Computed values

LDA predicts that Hf2MoIn [P4/mmm] has a near-Fermi-level density of states (DOS, window half-width ≈ 0.2 eV) of 0.561 states/eV per atom and a ⟨vF⟩ of 4.305 10⁵ m/s.
r²SCAN predicts that CsTiI3 [No. 194] (+2% biaxial strain in the (10-10) plane) (remark: doubtful: the cells may be in different spin or electronic states, so their differences needn't come from the stated change) has a near-Fermi-level density of states (DOS, window half-width ≈ 0.2 eV) of 0.570 states/eV per atom.
LAK gives LuPt5As [No. 123] a near-Fermi-level density of states (DOS, window half-width ≈ 0.2 eV) of 0.240 states/eV per atom.
GGA-PBEsol gives W3Ir2Ni [No. 123] a near-Fermi-level density of states (DOS, window half-width ≈ 0.2 eV) of 0.655 states/eV per atom, a G_Hill of 168.0 GPa, an E_VRH of 431.4 GPa, an elastic stiffness constant C11 of 656.7 GPa, an elastic stiffness constant C12 of 116.7 GPa and an elastic stiffness constant C13 of 238.5 GPa.
optB88-vdW gives Ba3Cu2P4 [No. 12] (on the lattice of Ba3Ag2P4) a near-Fermi-level density of states (DOS, window half-width ≈ 0.2 eV) of 0.163 states/eV per atom.
LDA gives In3As2Sb [No. 71] (+3% biaxial strain in the (001) plane) a near-Fermi-level density of states (DOS, window half-width ≈ 0.2 eV) of 0.568 states/eV per atom, an E_strain of 11.34 meV atom⁻¹ and an avg. in-plane stress (+ = tension) of 2.550 GPa.
GGA-PBEsol predicts that Hf2ZrTiN4 [No. 12] (+3% biaxial strain in the (100) plane, other dimensions held) has a near-Fermi-level density of states (DOS, window half-width ≈ 0.2 eV) of 0.388 states/eV per atom, an E_strain of 36.49 meV atom⁻¹ and an avg. in-plane stress (+ = tension) of 16.88 GPa.
HSE gives Hf3SSe2Te3 [P3m1] (+0.8% biaxial strain in the (0001) plane) a near-Fermi-level density of states (DOS, window half-width ≈ 0.2 eV) of 0.109 states/eV per atom.